Computed values

crystal & symmetry & method & result \\
\hline
Zr4NbRu5 & P4/mmm & r²SCAN & Im ε$_{inter}$ at ħω = 3 eV 24; Im ε$_{inter}$ at ħω = 5 eV 15 \\
cubic Cu$_3$B$_7$O$_{13}$I boracite & - & r2SCAN+U & average atomic basin volume of copper from Bader analysis 10.0 Å³; average atomic basin volume of boron from Bader analysis 1.1 Å³; average atomic basin volume of oxygen from Bader analysis 11.1 Å³; average atomic basin volume of iodine from Bader analysis 34.1 Å³ \\